Compound; Symmetry; System; Method; Result
Be3CdO4; Pm; +3% biaxial strain in the (001) plane; DFT-PBEsol; "strain energy per atom 13.31 meV/atom; average in-plane stress (tensile positive) 7.477 GPa"
Li2TaNbO6; #148; +4.5% uniaxial strain along [0001], other dimensions held; DFT-PBE; "strain energy per atom 17.68 meV/atom; uniaxial tensile stress (negative in compression) 11.93 GPa"